crystal  symmetry  system  theory  remark  result
scandium sulfide (Sc₂S₃)  Fddd, No. 70  (001) face, 16.4-Å-thick slab  r²SCAN  -  ionization energy 5.76 eV
Cr-Cu-Al compound CrCuAl  P4/nmm, No. 129  (110) face, 8.3-Å-thick slab  r²SCAN  -  surface energy 1.97 J/m2
Sn3Ge3Si4  Cm  -  HSE  -  computed widest gap near the Fermi level 0.593 eV; computed gap between filled and empty levels 0.593 eV
ZrTeHI  R3m, No. 160  sheet, thickness 1 layer  r²SCAN-L  -  mean electron effective mass 1.38 m_e
barium gold tin selenide (BaAu₂SnSe₄)  I222, No. 23  -  HSE  -  volume 30.2 Å³/atom
Si₂CN₄  Aea2, No. 41  Ir_{Si}, 1-in-8 replacement  HSE  -  lattice constant a 7.121 Å; lattice constant b 5.580 Å; lattice constant c 4.876 Å; mean distance from the doped site to its 4 nearest neighbours 1.968 Å; change in volume per atom -0.155 %
yttrium bismuth telluride (Y₆Bi₅Te)  C2/m, No. 12  (010) face, 6.6-Å-thick slab  HISS  -  work function 3.73 eV
strontium silver copper antimonide (SrAgCu₂Sb₂)  P-3m1, No. 164  Hf_{Sr}, 1-in-4 replacement  r²SCAN  -  lattice constant a 4.408 Å; lattice constant c 7.562 Å; mean distance from the doped site to its 6 nearest neighbours 3.061 Å; change in volume per atom -4.343 %
niobium molybdenum vanadium sulfide (Nb₂MoVS₈)  Pmm2, No. 25  As_{S} (next to 1 Mo and 2 Nb), 12.5% As doping  PBEsol+DMFT  -  largest lasting moment of a d shell in the paramagnet 0.741 μB; largest instantaneous moment of a d shell 1.902 μB
C54 RuAl₂  -  Pt_{Al}, 1-in-16 replacement  r²SCAN  -  substitution energy 1.66 eV
chalcopyrite AgInSe2  I-42d  Co substituting for In, 1 in 8  GGA-PBEsol  -  substitution energy 1.79 eV
Ca5MnP4  Cm  neutral Ca vacancy (site 5 of 5), 30-atom cell  r²SCAN+rVV10  not the ground state  computed widest gap near the Fermi level 0.488 eV; computed gap between filled and empty levels 0.000 eV
calcium indium silicide (Ca₅InSi₂)  Fmmm, No. 69  Siᵢ⁰, 32-atom cell, chemical potentials of the pure elements  GGA-PBEsol  -  formation energy 0.36 eV
Ge3Si  P3m1  As substituting for Si (site 1 of 4), 1 in 12  r²SCAN  -  lattice constant a 3.970 Å; lattice constant c 25.93 Å; mean distance from the doped site to its 4 nearest neighbours 2.488 Å; change in volume per atom 0.343 %
Y-Sc-Pd-Cu compound YScPd₄Cu₂  Cmmm, No. 65  -  LDA  doubtful: it includes the strain energy of another functional's geometry  energy of mixing from ScPd2Cu and YPd2Cu in the I4/mmm structure 8.724 meV/atom
Li5CrCl8  Cmmm  -  GGA-PBEsol  -  largest spin moment on one atom 2.701 μB
strontium gallium phosphide (Sr₃Ga₂P₄)  C2/c, No. 15  -  LDA  doubtful: it includes the strain energy of another functional's geometry  formation energy -0.91 eV/atom
YAlO3  R-3c  Ti substituting for Y, 1 in 8  PBEsol+U  -  net spin moment of the cell 1 μB; largest spin moment on one atom 0.906 μB
sodium indium sulfide (Na₅InS₄)  P2₁/m, No. 11  (001) face, 15.6-Å-thick slab  r²SCAN  -  electron affinity 1.61 eV
Ru-Sn compound RuSn₂  I4/mcm, No. 140  In_{Ru}, 1-in-8 replacement  LAK  doubtful: it includes the strain energy of another functional's geometry  substitution energy 0.49 eV
Co-Pt compound CoPt₅  P4/mmm, No. 123  (110) face, 7.7-Å-thick slab  HSE  -  computed band gap 0.00 eV
calcium rhodium boride (CaRh₂B₂)  Fddd, No. 70  (010) face, 6.9-Å-thick slab  r²SCAN  -  computed band gap 0.00 eV
La-Pd-Al compound La₂PdAl₆  P-3m1, No. 164  (10-10) face, 10.5-Å-thick slab  HSE  doubtful: it includes the strain energy of another functional's geometry  surface energy 0.96 J/m2
BaIr2B2  I4/mmm  (101) surface, 3.7 Å film  PET-MAD-S 1.6 (machine-learned potential)  -  surface energy 1.49 J/m2